DFT results

(113) twin in C54 TiSi2, with a the shortest axis and c the longest
functional: DFT-PBEsol
remark: not checked against measurements
σGB (grain boundary energy): 1.416 J/m^2

C on Sb's site in free-standing monolayer antimonene (buckled honeycomb)
functional: dielectric-dependent range-separated hybrid r2SCAN
remark: such values missed their lab check
transition level ε(0/+1) measured from the VBM: 0.13 eV
transition level ε(0/+1) measured down from the CBM: 2.39 eV
ε(+1/0) vs. vacuum: -5.50 eV
transition level ε(−1/0) measured from the VBM: 1.91 eV
transition level ε(−1/0) measured down from the CBM: 0.62 eV
ε(0/-1) vs. vacuum: -3.72 eV

gaseous RuCl(CO)4⁺, singlet, cation of: tetracarbonylchlororuthenium
functional: ωB97X-D3(BJ)
Ru–Cl distance: 2.265 Å
shortest center-to-ligand Ru-C distance: 1.866 Å
maximum centre-to-ligand Ru–C distance: 2.014 Å
θ_min(C–Ru–C): 89 °
widest C–Ru–C angle: 172 °
smallest C–Ru–Cl bond angle: 86 °

clean Mo(110), C atom (in C2H6Al; bonded to 3 H and Al, and to Mo of the surface) of reacted AlMe2Cl (split into C2H6Al (on Mo) and Cl (on Mo)), coverage 0.89 per nm²
functional: PBEsol ΔSCF on r2SCAN+rVV10 geometries
remark: its lab check passed, but had no case like this; other products may be lower
C 1s core-level binding energy (CLBE, Fermi-level reference, aligned to one measured peak): 283.48 eV